Computed values

Q: What does DD-r²SCAN give for the carbon–gallium complex (C(O)–Ga(Si)) in α-quartz SiO2 (#154) (most stable configuration of each charge state) (remark: the supercell may bias an open shell's anisotropy; not checked against measurements)?
A: The biaxial strain coefficient of the formation energy, (001) plane, tensile strain positive, charge state q = 0 is 107 meV/%, the dE_f/dε for uniaxial stress ∥ [100] (ε > 0 in tension, q = 0, min. over orientations) is -40 meV/% and the strain sensitivity of the defect formation energy under [100] uniaxial tensile stress, signed maximum over orientations (q = 0) is 134 meV/%.

Q: What does HSE06 hybrid DFT give for the carbon–fluorine complex (C(O)–F(O)) in α-Al2O3 (most stable configuration of each charge state) (remark: the pair may not be bound; the supercell may bias an open shell's anisotropy; not checked against measurements)?
A: The ∂E^f/∂ε_biax, (001) plane, tensile ε > 0, q = +2, E_F = VBM is -77 meV/%, the lowest slope of formation energy vs. tensile strain among defect orientations, uniaxial stress along [100], charge +2, Fermi level at the valence band maximum is -39 meV/% and the max ∂E_form/∂ε for [100] uniaxial stress, tension positive, maximum taken over orientations, charge state q = +2, ε_F = VBM is -4 meV/%.

Task: estimate the HSE06 hybrid DFT result for the scandium–tungsten complex (Sc(Hf)–W(Hf)) in ordered Hf0.5Zr0.5O2 (#7) (atomically ordered alloy, global-minimum geometry for each charge state q) (remark: the supercell may bias an open shell's anisotropy; not checked against measurements).
Answer: ∂E^f/∂ε_biax, (001) plane, tensile ε > 0, q = -1, E_F = VBM 47 meV/% and dE^f/dε under [100] uniaxial tension, charge state -1, E_F = E_V 44 meV/%

Task: estimate the r2SCAN meta-GGA result for the silicon–vacancy complex (Si(Hf)–v(Hf)) in zircon-type HfSiO4 (most stable configuration of each charge state) (remark: the supercell may bias an open shell's anisotropy; not checked against measurements).
Answer: ∂E^f/∂ε_biax, (001) plane, tensile ε > 0, q = -1, E_F = VBM 24 meV/%, lowest slope of formation energy vs. tensile strain among defect orientations, uniaxial stress along [100], charge -1, Fermi level at the valence band maximum -30 meV/% and max ∂E_form/∂ε for [100] uniaxial stress, tension positive, maximum taken over orientations, charge state q = -1, ε_F = VBM 53 meV/%

Task: estimate the DD-r²SCAN result for the magnesium–yttrium complex (Mg(Hf)–Y(Hf)) in orthorhombic hafnium oxide (HfO2) (#29) (most stable configuration of each charge state) (remark: the supercell may bias an open shell's anisotropy; not checked against measurements).
Answer: biaxial strain coefficient of the formation energy, (001) plane, tensile strain positive, charge state q = 0 -46 meV/% and strain derivative of the defect formation energy under uniaxial tension along [100], charge state 0 82 meV/%

Q: What does DD-r²SCAN give for iridium on the gallium site (Ir(Ga)) in beta-Ga2O3 (most stable configuration of each charge state) (remark: the supercell may bias an open shell's anisotropy; not checked against measurements)?
A: The ∂E^f/∂ε_biax, (001) plane, tensile ε > 0, q = +2, E_F = VBM is -33 meV/% and the dE^f/dε under [100] uniaxial tension, charge state +2, E_F = E_V is 21 meV/%.